| formula | space group | case | method | remark | E_vac − E_VBM [eV] |
|---|---|---|---|---|---|
| Pb2CdSTe2 | P-3m1 | (11-20) surface plane, 13.0 Å thick | vdW-DF-cx | doubtful: the cells may differ in a second way, such as a distortion that only some of them made, so their differences needn't come from the stated change | 4.8 |
| Al3P2Sb | Imm2 | (010) surface plane, 12.1 Å thick | PBEsol | - | 4.7 |
| Ag2GeS2Se | Cmc2_1 | (110) surface plane, 6.0 Å thick | r²SCAN | - | 6.0 |
| CsRbLa2O4 | P-6m2 | (11-20) surface, 3.7 Å film | r2SCAN+D4 | - | 3.1 |
| Sr2ZnNBi | P21/m | (010) surface, 4.2 Å film | r²SCAN | - | 2.5 |
| KLiTlSb | R3m | (11-20) surface plane, 4.7 Å thick | PBEsol | - | 3.8 |
| CdGe2O5 | P-1 | (010) surface plane, 9.9 Å thick | HSE06 | - | 7.8 |
| AsP | - | germanium replacing arsenic in a sheet, 6.25% Ge-doped | r²SCAN | - | 5.6 |
| KSnH | P2_1/m | (010) surface plane, 9.2 Å thick | r2SCAN+SOC | - | 3.1 |
| HfO2 | Pmn2_1 | (100) surface plane, 6.8 Å thick | MS1 | - | 5.8 |
| BeCN2 | I-42d | (110) surface plane, 8.1 Å thick | r2SCAN+D4 | - | 6.8 |
| PbFCl-type YOCl | - | (100) surface plane, 7.7 Å thick | PBEsol | - | 6.6 |
| Pb2SnS2Te | P-3m1 | (11-20) surface plane, 4.3 Å thick | HSE06 | - | 5.2 |
| CaMgSb2 | - | (100) film, about 9 Å thick ({100} on the underlying tetragonal axes), with Cd for the outermost Mg | r²SCAN | - | 4.0 |
| FrCuO | Cmcm | (100) surface plane, 15.2 Å thick | HSE06 | - | 3.0 |
| MgHg2SeTe2 | Cm | (010) surface plane, 6.8 Å thick | HISS+SOC | - | 5.9 |
| MgCu2Se2 | R-3m | (11-20) surface plane, 3.9 Å thick | r²SCAN | - | 5.2 |
| NbS2Br2 | C2/m | two-dimensional crystal, 3 layers thick | HSE06+D3 | - | 6.2 |
| CsAuSe2S | C2/c | (001) surface plane, 7.0 Å thick | r2SCAN+D3(BJ)+SOC | - | 5.0 |
| SiN2 | Pa-3 | (110) surface plane, 6.3 Å thick | HSE06 | - | 6.3 |
| Cs2Al2P2S | C2/m | (010) surface plane, 4.0 Å thick | r²SCAN | - | 3.4 |
| Al2BP3 | - | (100) slab, ca. 7 Å thick, in the ordered crystal's own setting | HISS | - | 6.4 |
| Sr2CN2F2 | P-3m1 | (11-20) surface plane, 8.0 Å thick | r²SCAN | - | 4.2 |
| In4AlAs3Sb2 | Cm | (010) surface plane, 4.4 Å thick | HSE06 | - | 5.5 |